At the LAK level, a neutral In vacancy in ScInAl2O6 in R3 (supercell size: 40 atoms, reference: pure elements) (remark: doubtful: it includes the strain energy of another functional's geometry) shows a formation enthalpy of 8.69 eV.

At the PBE level, a neutral Zr vacancy in Zr3CN in R3c (supercell size: 30 atoms, reference: pure elements) shows a formation enthalpy of 4.26 eV.

According to PET-OMat-S (machine-learned potential), a neutral Mo vacancy in W3Mo in P2/m (32-atom cell, Mo-rich growth conditions) has a formation enthalpy of 3.18 eV.

According to PW91, neutral Au on the Mg site in B2 MgAu in Pm-3m (32-atom cell, Mg-rich growth conditions) (remark: doubtful: it includes the strain energy of another functional's geometry) has a formation enthalpy of 2.19 eV.

At the PBE level, a neutral S vacancy (site 2 of 3) in a sheet of As4S3Se3 (30-atom cell, from the pure elements) shows a formation enthalpy of 1.02 eV.

At the PBE+D3(BJ) level, neutral W on the Mo site (site 1 of 3) in WMo3S8 in Pmm2 (supercell size: 24 atoms, reference: pure elements) shows a formation enthalpy of 0.19 eV.

At the PBEsol level, a neutral N vacancy (site 3 of 4) in WMoN2 in P3m1 (32-atom cell, from the pure elements) shows a formation enthalpy of 1.57 eV.

According to SevenNet-l3i5 (machine-learned potential), neutral In on the Al site in InAlO3 in R3c (supercell size: 40 atoms, reference: pure elements) has a formation enthalpy of 4.29 eV.

According to r2SCAN, a neutral Ru interstitial in Ru in Fm-3m (supercell size: 36 atoms, reference: pure elements) has a formation enthalpy of 5.88 eV.

According to SevenNet-0 (machine-learned potential), a neutral Mg vacancy (7-fold site) in RbMg4ScAs4 in P2/m (supercell size: 30 atoms, reference: pure elements) has a formation enthalpy of 1.90 eV.

According to PBE+D3(BJ), a neutral Al vacancy (site 5 of 5) in Al5N2PAs2 in R3m (supercell size: 30 atoms, reference: pure elements) (remark: doubtful: it includes the strain energy of another functional's geometry) has a formation enthalpy of 2.58 eV.

According to PBEsol, a neutral In-on-Lu antisite in a sheet of LuInAsCl (36-atom cell, from the pure elements) has a formation enthalpy of 3.10 eV.

At the r²SCAN+SOC level, neutral vanadium on the Nb site (site 4 of 4) in Ta3Nb4VN8 in Cm (supercell size: 32 atoms, reference: pure elements) (remark: doubtful: it includes the strain energy of another functional's geometry) shows a formation enthalpy of 0.35 eV.

At the LAK level, a neutral N interstitial in Pt4GeSi3 in Pmc2_1 (supercell size: 32 atoms, reference: pure elements) (remark: doubtful: it includes the strain energy of another functional's geometry) shows a formation enthalpy of 2.06 eV.

According to PBEsol, a neutral Ge-on-Pb antisite in PbGeO3 in R3c (30-atom cell, from the pure elements) has a formation enthalpy of 0.95 eV.

At the PBEsol level, a neutral Li interstitial in LiYHfZr in P3m1 (36-atom cell, from the pure elements) (remark: doubtful: the cells may differ in a second way, such as a distortion that only some of them made, so their differences needn't come from the stated change) shows a formation enthalpy of -0.23 eV.

At the MACE-MPA-0 (machine-learned potential) level, neutral Si on the C site in 2H-SiC in P6_3mc (48-atom cell, Si-rich growth conditions) shows a formation enthalpy of 3.58 eV.

At the SCAN level, a neutral Te vacancy in Cd4Se3Te in P3m1 (supercell size: 32 atoms, reference: pure elements) (remark: doubtful: it includes the strain energy of another functional's geometry) shows a formation enthalpy of 2.72 eV.

At the optB86b-vdW level, a neutral Ge vacancy (site 4 of 4) in Ge7Si3 in Imm2 (30-atom cell, Si-rich) (remark: doubtful: it includes the strain energy of another functional's geometry) shows a formation enthalpy of 2.13 eV.

According to r2SCAN, a neutral Te vacancy (site 1 of 2) in Pb8SSe3Te4 in C2/m (supercell size: 32 atoms, reference: pure elements) has a formation enthalpy of 2.44 eV.

According to PBEsol, a neutral Bi vacancy in Sr4Bi3 in I-43d (28-atom cell, Bi-rich growth conditions) (remark: doubtful: it includes the strain energy of another functional's geometry) has a formation enthalpy of 1.13 eV.

At the PBE level, a neutral O interstitial in GaP in R-3m (28-atom cell, Ga-rich) (remark: doubtful: it includes the strain energy of another functional's geometry) shows a formation enthalpy of -0.71 eV.

At the r2SCAN level, neutral Ga on the Se site in a sheet of GaSe (36-atom cell, Ga-rich growth conditions) shows a formation enthalpy of 1.95 eV.

At the vdW-DF-cx level, a neutral Se vacancy (site 2 of 3) in W4S5Se3 in P3m1 (supercell size: 36 atoms, reference: pure elements) (remark: doubtful: it includes the strain energy of another functional's geometry) shows a formation enthalpy of 2.78 eV.